Simulation summary

compound & symmetry & system & method & static dielectric constant used in AMSET & effective polar optical phonon energy ħω_po [meV] \\
\hline
monoclinic Pb3As2O8 & C2/c & - & phonons at Γ and the response to a field (r²SCAN) & 17.1 & 34 \\
tetragonal Al4C2SeS & I-4 & - & phonons at Γ and the response to a field (r²SCAN) & 10.3 & 66 \\
RbSn3As3 & Pnma & - & phonons at Γ and the response to a field (r²SCAN+rVV10) & 14.5 & 15 \\
tetragonal ZnCd4Se5 & I-4 & temperature: 900, bands: hse06, carriers: electrons, doping: 19 & phonons at Γ and the response to a field (r²SCAN+rVV10) & 9.8 & 26 \\